| Formula | Case | Functional | Remark | Instantaneous slab kinetic energy (t = 97.8 fs) [eV] | Instantaneous slab kinetic energy (t = 176.2 fs) [eV] | Instantaneous slab kinetic energy (t = 251.2 fs) [eV] | Instantaneous slab kinetic energy (t = 281.2 fs) [eV] | Instantaneous slab kinetic energy (t = 341.2 fs) [eV] | Instantaneous slab kinetic energy (t = 383.2 fs) [eV] |
|---|---|---|---|---|---|---|---|---|---|
| initially clean Si(100)-p(2×2) buckled-dimer surface with F at a coverage of 13.5 × 10¹⁴ cm⁻² | one impact of a neutral 25 eV Ar atom, incident along the normal, aimed at a point 0.1 Å from the highest atom, which is F, on a line that passes 0.10 Å from F 1.0 Å above the top and 1.01 Å from Si 0.2 Å below the top, slab at 0 K, depths below the host's highest atom, negative above it | r2SCAN molecular dynamics | one trajectory, not a mean | 9.79 | 5.79 | 5.73 | 6.48 | 3.65 | 3.63 |